First-principles data

PBEsol+D3(BJ) run on cesium rubidium arsenide CsRbAs₃ in Fmmm (remark: doubtful: it includes the strain energy of another functional's geometry) finished: E_f = -0.35 eV atom⁻¹